| compound | symmetry | method | result |
|---|---|---|---|
| BaTi2O5 | Pnma | r2SCAN | calculated direct-gap volume deformation potential aV 1.02 eV; inverse volume compressibility 99.0 GPa |
| tetragonal La2 O1 Sc2 Si2 | I4/mmm, tetragonal | r2SCAN | density of states at the Fermi level 0.41 per eV per atom |